Crystal & System & Theory & Remark & Result \\
\hline
MgF2(110) & reaction Mg* + 2 F* + HBr(g) → Mg vacancy + MgFBr(g) + HF(g) at a top Mg atom (originally bonded to 5 F), 1.58 nm² cell & ωB97M-V//r²SCAN+rVV10 & r2SCAN+rVV10 missed its lab check on which materials etch & overall ΔE per removed atom 5.64 eV \\
Ag single atom on pristine 1T-phase HfSe$_2$ monolayer, free-standing & - & HSE06+rVV10 on r²SCAN+rVV10 geometries & the same calculation in r2SCAN+rVV10 missed its lab check; may not be converged & energy at the penetration transition state, referenced to the free atom 1.25 eV \\
bare Mo(110) & diethyl sulfide adsorbed, 1.12 nm² cell, gas at 10 Pa & transition-state theory on rev-vdW-DF2//r²SCAN+rVV10 & this method missed its lab check on desorption & log10 of the equilibrium fractional coverage by the intact molecule at 250 °C, ignoring reactions 0.0 \\
hydrogen interstitial near the interface between monoclinic HfO$_2$(001) and amorphous SiO$_2$ & depth of 3.2 Å in amorphous SiO$_2$ from interface 2, 1 O neighbor(s) in charge state +1, 1 Si neighbor(s) in charge state -1 & DFT-r2SCAN & one site in one model; one charge is only metastable; its depth differs with its charge; the same calculation in HSE06 missed its lab check & trap level E$_t$(+1/0) above E$_V$ of monoclinic HfO$_2$ 5.11 eV \\